Computed values

Crystal & Symmetry & Case & Method & Remark & Result \\
\hline
ordered In$_{0.8}$Ga$_{0.2}$As & R3m & - & HSEsol & - & formation energy -0.3 eV per atom \\
As$_{26}$Ga$_{26}$SbTl & F$\bar{4}$3m & - & r2SCANh & - & volume 23 Å³ per atom \\
CdCsDyS$_{3}$ & Cmcm & - & r2SCAN+rVV10 & - & density 4.97 g/cm³; energy above competing phases 14 meV/atom \\
spinel LiO$_{4}$Ti$_{2}$(100) slab & Fd$\bar{3}$m & - & DFT (r2SCAN) & on (100), S next to Li and Ti, H to O & energy of H2S's fragments side by side in r2SCAN -1.11 eV \\
CaO$_{5}$Zr$_{2}$(110) slab & Cmcm & against: GaAs & DFT (r2SCAN) & - & semilocal ionisation energy 6.22 eV; semilocal electron affinity 1.35 eV \\
Sr4Ti3GeO12 & P4/mmm & - & DFT (r2SCAN) & - & shear modulus 125 GPa; Young's modulus 308 GPa \\
Ag$_{3}$S$_{4}$V & P$\bar{4}$3n & - & r2SCAN+rVV10 & - & formation energy -0.4 eV per atom \\
Cu$_{2}$FeS$_{3}$ & Pnma & - & DFT (r2SCAN) & - & shear modulus 24 GPa; Young's modulus 64 GPa \\
Sr16UTa6TcO24N8 & P1 & - & DFT (r2SCAN) & - & largest atomic moment 1.61 μB; magnetisation 0.00 T; lead of parallel spins over the best other order -1 meV per magnetic atom \\
Ge$_{2}$MgSe$_{2}$Si$_{6}$ & P$\bar{3}$m1 & - & r2SCAN+rVV10 & - & density 3.50 g/cm³; energy above competing phases 25 meV/atom; cohesive energy 4.34 eV/atom \\
CsO$_{5}$Sc$_{3}$ & Pmmm & spin-unpolarized & r2SCAN+rVV10 & - & density 4.41 g/cm³; cohesive energy 6.54 eV/atom \\
Ca$_{5}$N$_{6}$Si$_{2}$ & C2/m & - & DFT (r2SCAN) & - & density 3.06 g/cm³; energy above competing phases 18 meV/atom; cohesive energy 5.06 eV/atom \\
HgP$_{2}$S$_{2}$Ta$_{3}$ & P$\bar{6}$m2 & - & DFT (r2SCAN) & - & formation energy -1.0 eV per atom \\
BiCa$_{2}$MnO$_{6}$ & Cmc2$_{1}$ & - & hybrid DFT (HSE06) & the magnetic order is undecided & magnetic moment 0.2 μB per atom \\
RhSbSe & P2$_{1}$3 & - & DFT (r2SCAN) & - & formation energy -0.6 eV per atom \\
As$_{4}$CsGd$_{2}$Ru$_{8}$Si$_{4}$ & P4/mmm & - & DFT (r2SCAN) & - & mean surface energy of the equilibrium shape 0.43 J/m²; share of the equilibrium shape on its main form of face 80 %; flatness of the equilibrium shape 8.06; elongation of the equilibrium shape 1; sphericity of the equilibrium shape 0.50 \\